Simulation summary

PBEsol gives anatase TiO2 with 1 In for Ti and 1 Sb for Ti in 16 formula units (lowest arrangement found, stress-free, space group P1, the ideal anatase cell's axes a ≤ b, single domain at 0 K and fixed strain) (remark: the same calculation in r2SCAN+rVV10 missed its lab check; functionals disagree on whether it's polar; seems to include a switch that may be irreversible; the cell is polar, so this may be a frozen ferroelectric's response) an a-axis relative permittivity between −1 and +1 MV/cm of 80.1, a P(1 MV/cm) − P(0) along a in the stiffer sense of 4.82 μC/cm2, a dielectric energy density under 1 MV/cm applied in the less polarizable sense along a of 2.32 J/cm³, a change in a-axis polarization from 0 to 1 MV/cm for the field polarity with the larger response of 9.19 μC/cm2 and an ESD at 1 MV/cm along a (softer bias polarity) of 2.53 J/cm³.